DFT results

GGA-PBEsol gives S substituting for Cl (site 1 of 3) in K6Cl5Br in C2/m (10% S) a net spin moment of the cell of 1 μB and a largest spin moment on one atom of 0.493 μB.